Simulation summary

GGA-PBEsol gives AsB$_{2}$P (P$\bar{4}$m2) (1 + 1 superlattice) a hole effective mass m$_{h}$* harmonically averaged over directions of 0.251 m0 and a median ħω of optical transitions of 5.694 eV. LDA gives wolframite-type manganese molybdate a maximum spin magnetic moment on a single atom of 4.279 μB. PET-OMat-S (machine-learned potential) gives BiBr$_{2}$SbSr$_{4}$ (P2/m) (1 + 1 superlattice) an average volume per atom of 38.4 Å^3/atom. optB86b-vdW predicts that Au$_{2}$Bi$_{2}$CaSr (P3m1) (1 + 1 superlattice) has a calculated energy gap of 0.00 eV. r²SCAN gives AgAuLa$_{2}$O$_{4}$ (P2) (2 + 2 superlattice) a formation energy from the elements of -2.41 eV atom⁻¹. optB86b-vdW predicts that Co1 Fe1 Ge2 Mn4 (P-4m2, no. 115) (superlattice period 2 + 2) (remark: doubtful: the average over energy may be far from the value at the Fermi level itself, and can even change the other way) has a spin polarisation near the Fermi level of 58.44 %. GGA-PBEsol predicts that Co2PtPdSi2 (P-4m2) has a formation energy from the elements of -0.50 eV atom⁻¹. HSE06+BSE gives cubic strontium titanate (Pm$\bar{3}$m) a median ħω of optical transitions of 5.830 eV.